Calculated properties

crystal; symmetry; theory; remark; result
CsNiRhF6 (cesium nickel rhodium fluoride); P312; r²SCAN+U; -; formation energy from the elements -2.29 eV/atom
CaAu6Bi2; P3m1; r²SCAN; -; "mean Bader basin volume V_Bader of Ca 13.8 Å³; mean Bader basin volume V_Bader of Au 21.2 Å³; mean Bader basin volume V_Bader of Bi 25.8 Å³"
L12 Pd3Ti; -; r²SCAN; -; density of electronic states at εF 0.30 per eV per atom
CeCu3Mn4O12 (cerium copper manganese oxide); Im-3; r²SCAN+U; metallic, and in good metals electrons carry most of the heat; "K/μ 2.44; longitudinal sound velocity 7.25 km s⁻¹; transverse sound velocity 3.73 km s⁻¹; Debye sound velocity vD 4.17 km s⁻¹; Debye temperature θD 580 K; κ_min 1.8 W/m-K"
CeHf2MoO8 (cerium hafnium molybdenum oxide); Cmmm; r²SCAN+U shifted to the HSE06 gap; -; "index of refraction along a at a wavelength of 589 nm 2.53; nb(589 nm) 2.38; refractive index for 589 nm light polarised parallel to the c-axis 4.93"
ZrPdIn intermetallic; P6_3/mmc; r²SCAN; -; "reflectivity (450 nm) 53 %; reflectivity (550 nm) 55 %; reflectivity (633 nm) 58 %; reflectivity (650 nm) 57 %"
Ag2CrF6 (silver chromium fluoride); P-1; r²SCAN+U; -; "C44 16.1 GPa; C55 7.0 GPa; C66 25.5 GPa; C14 -0.5 GPa; C15 7.7 GPa; C16 -6.0 GPa"
Ca5CuAu2 intermetallic; Pbam; r²SCAN; -; "distance between the nearest calcium and copper atoms 2.86 Å; distance between the nearest calcium and gold atoms 3.09 Å"
lanthanum magnesium pentaborate; P2_1/c; HSE06; -; "computed direct gap Eg^dir 7.81 eV; bandgap calculated with spin–orbit coupling (SOC) 7.75 eV"
Sr3Ag2Zn4 intermetallic; C2/m; r²SCAN; -; "CIELAB lightness L* 85; a* value 1; CIELAB b* (+ yellow, − blue) -1; chroma (C*ab) 1"
Ni2Pt intermetallic; Pnma; r²SCAN; -; "nickel 3d density of states at the Fermi energy per eV per nickel atom 1.33; platinum 5d density of states at the Fermi energy per eV per platinum atom 0.48"
Ca2Rh3Pt intermetallic; R-3m; r²SCAN; -; formation energy from the elements -0.63 eV/atom
TiTaFeRu intermetallic; P4mm; r²SCAN; -; "titanium 3d density of states at the Fermi energy per eV per titanium atom 0.51; tantalum 5d density of states at the Fermi energy per eV per tantalum atom 0.55; iron 3d density of states at the Fermi energy per eV per iron atom 0.54; ruthenium 4d density of states at the Fermi energy per eV per ruthenium atom 0.23"
GdCrB4 (gadolinium chromium boride); Pbam; r²SCAN; -; "main component Vzz of the EFG tensor at Gd -5.27 ×10²¹ V/m²; (Vxx − Vyy)/Vzz at the Gd site 0.77; magnitude of the Gd quadrupole coupling constant 162 MHz; highest nuclear quadrupole resonance frequency of gadolinium 88.7 MHz; main component Vzz of the EFG tensor at Cr 2.50 ×10²¹ V/m²; (Vxx − Vyy)/Vzz at the Cr site 0.46"
Y2ScSnC; P4/mmm; r²SCAN; -; density of electronic states at εF 0.47 per eV per atom
HfPd2; I4/mmm; r²SCAN; -; "imaginary part of the dielectric constant due to interband transitions at 0.5 eV 27; imaginary part of the dielectric constant due to interband transitions at 0.75 eV 29; imaginary part of the dielectric constant due to interband transitions at 1 eV 26; imaginary part of the dielectric constant due to interband transitions at 1.25 eV 13; imaginary part of the dielectric constant due to interband transitions at 1.5 eV 8.7; imaginary part of the dielectric constant due to interband transitions at 2 eV 8.8"